Calculated properties

1. (31-42) twin in hexagonal close-packed titanium: r2SCAN (remark: r2SCAN puts another bulk phase lower; may depend on the cell's size; the boundary is a wide layer) largest interstitial void radius, measured to the nearest nucleus 2.08 Å
2. the (11-24)[1-100] symmetric tilt grain boundary in AlB2-type TiB2: r2SCAN (remark: a lower structure may exist) largest interstitial void radius, measured to the nearest nucleus 1.98 Å
3. the Σ57 (227)[1-10] symmetric tilt grain boundary in CsCl-type NiAl: r2SCAN largest interstitial void radius, measured to the nearest nucleus 2.04 Å
4. the Σ29 (423)[11-2] symmetric tilt grain boundary in fcc Cu: r2SCAN largest interstitial void radius, measured to the nearest nucleus 2.04 Å
5. (30-35) twin boundary of WC-structured TaN: r2SCAN (remark: a lower structure may exist) largest interstitial void radius, measured to the nearest nucleus 2.17 Å
6. the Σ59 (553)[1-10] symmetric tilt grain boundary in diamond-cubic Si: r2SCAN (remark: may depend on the cell's size) largest interstitial void radius, measured to the nearest nucleus 2.72 Å
7. the (21-32) twin boundary in WC-type MoP: r2SCAN largest interstitial void radius, measured to the nearest nucleus 2.14 Å
8. the asymmetric 44.4° grain boundary (1 -11 5)/(-1 -1 1) (Σ21) in bcc Mo: r2SCAN largest interstitial void radius (void center to nearest nucleus) 2.17 Å
9. Σ37 (610)[001] symmetric tilt grain boundary in fcc Rh: r2SCAN largest interstitial void radius, measured to the nearest nucleus 2.33 Å
10. [001] symmetric tilt GB Σ13(320) of fcc-Al: r2SCAN largest interstitial void radius, measured to the nearest nucleus 2.29 Å
11. the Σ25 (710)[001] symmetric tilt grain boundary in rock-salt TiN: r2SCAN largest interstitial void radius, measured to the nearest nucleus 2.99 Å
12. a fault with a vector of about [0.44 -0.38 0.5], which began as the Al-rich antiphase boundary on (2 1 0) with displacement vector 1/2[1 -1 1] in CsCl-type OsAl: r2SCAN (remark: it slid to another displacement vector as it relaxed) largest interstitial void radius (void center to nearest nucleus) 1.76 Å
13. the Σ3 (11-1)/(-1-15)[1-10] asymmetric tilt grain boundary in fcc Au: r2SCAN (remark: a lower structure may exist) largest interstitial void radius, measured to the nearest nucleus 2.21 Å
14. Σ15 (5-12)[11-2] symmetric tilt grain boundary in rock-salt MgO: r2SCAN largest interstitial void radius, measured to the nearest nucleus 2.58 Å
15. fault into which the 1/2[1 -1 1] APB on (1 2 1) relaxes in CsCl-type RuAl (final fault vector about [0.59 -0.59 0.59]): r2SCAN (remark: it slid to another displacement vector as it relaxed) largest interstitial void radius (void center to nearest nucleus) 1.77 Å
16. Σ11 (113)[1-10] symmetric tilt grain boundary in CsCl-type RhAl: r2SCAN largest interstitial void radius, measured to the nearest nucleus 2.13 Å
17. (11-21)[1-100] STGB in hcp Os: r2SCAN largest interstitial void radius, measured to the nearest nucleus 1.91 Å
18. asymmetric 52.2° grain boundary (5 -11 3)/(-5 -9 7) (Σ31) in fluorite NiSi2: r2SCAN largest interstitial void radius (void center to nearest nucleus) 2.42 Å
19. the asymmetric 25° grain boundary (-2 2 0 5)/(-1 1 0 1) in hcp Ru: r2SCAN largest interstitial void radius (void center to nearest nucleus) 2.09 Å
20. (211) twin boundary in θ-CuAl2: r2SCAN largest interstitial void radius, measured to the nearest nucleus 2.11 Å
21. the Σ5 (210)[001] symmetric tilt grain boundary in rock-salt HfN: r2SCAN largest interstitial void radius, measured to the nearest nucleus 2.23 Å
22. symmetric Σ17 (530) [001] tilt grain boundary in face-centered cubic iridium: r2SCAN largest interstitial void radius, measured to the nearest nucleus 2.20 Å
23. the (111)[1-10] symmetric tilt grain boundary in C11b WSi2: r2SCAN largest interstitial void radius, measured to the nearest nucleus 2.23 Å
24. asymmetric 27.8° grain boundary (2 -8 7)/(-10 4 1) (Σ13) in L12 Al3Sc: r2SCAN largest interstitial void radius (void center to nearest nucleus) 2.33 Å